At the MACE-MPA-0 (machine-learned potential) level, rhombohedral ordered Mg₀.₅Zn₀.₅O [R3̄m, rhombohedral] (+1.2% uniaxial strain along [0001]) shows a volume of 10.0 Å³ per atom. According to PBEsol, CoNiSi [F-43m] (remark: doubtful) has a net magnetic moment of 0.38 μB per atom.